At the r2SCAN-D4//ωB97X-D3(BJ) level, the gas-phase dissociation Si(GeH3)(NMe2)3 → Si(GeH3)(NMe2)2 + NMe2 (remark: not checked against measurements) shows a bond dissociation energy (BDE) at 0 K of 3.59 eV.

At the r2SCAN-D4//ωB97X-D3(BJ) level, the gas-phase dissociation V(NHMe)4 → V(NHMe)3 + NHMe (remark: not checked against measurements) shows a bond dissociation energy (BDE) at 0 K of 3.24 eV.

At the ωB97M-V//ωB97X-D3(BJ) level, gas-phase loss of pyridine from Mo(CO)5(py) (py: pyridine) (remark: not checked against measurements) shows a bond dissociation energy (BDE) at 0 K of 1.34 eV.

According to ωB97M-V//ωB97X-D3(BJ), the gas-phase dissociation SiCl3(iPr-amd) → SiCl3 + iPr-amd (iPr-amd: N,N'-diisopropylacetamidinato) (remark: not checked against measurements) has a bond dissociation energy (BDE) at 0 K of 4.36 eV.

At the CCSD(T)//ωB97X-D3(BJ) level, the removal of one fluorine atom from an isolated FeF2(CO)2 molecule to leave FeF(CO)2 (remark: not checked against measurements; a ground state's spin is unsure; spin-contaminated) shows a bond dissociation energy (BDE) at 0 K of 4.80 eV.

According to ωB97M-V//ωB97X-D3(BJ), the gas-phase dissociation RhCp(vtms)(CO) → Rh(vtms)(CO) + Cp (vtms: vinyltrimethylsilane) (remark: not checked against measurements) has a bond dissociation energy (BDE) at 0 K of 3.45 eV.